formula, method, remark, log10 of the forward reaction rate per site in s⁻¹ at unit coverages and 200 °C, log10 of the forward reaction rate per site in s⁻¹ at unit coverages and 300 °C, log10 of the forward reaction rate per site in s⁻¹ at unit coverages and 400 °C, "log10 of the reverse rate constant in s⁻¹ at 300 °C, per site at unit coverages"
"conversion of surface-bound cyclo[CCH(O)CH₂CH₂CCHCH₂CH] to cyclo[CCH(O)CH₂CH₂CCHCHCH] by O adatoms, with OH* as co-product, on Rh(211)", harmonic transition-state theory on r²SCAN+rVV10//rev-vdW-DF2, the same calculation in rev-vdW-DF2 missed its lab check on barriers; the slab's lower magnetic state isn't used, -1.5, 1.0, 2.8, -7.1